Calculations on monoclinic La6P2N in No. 14 with r2SCAN+rVV10 yield a nearest neighbours (La–N) of 2.53 Å and a nearest neighbours (La–P) of 3.01 Å.

With r2SCAN+U, we obtain for CsFeBP3O11 in Pnma a field gradient Vzz (Cs) of -5.64 ×10²¹ V/m², a field gradient's asymmetry (Cs) of 0.94, a quadrupole coupling size (Cs) of 0.468 MHz, a highest NQR line (Cs) of 0.091 MHz, a field gradient Vzz (Fe) of 2.35 ×10²¹ V/m² and a field gradient's asymmetry (Fe) of 0.23.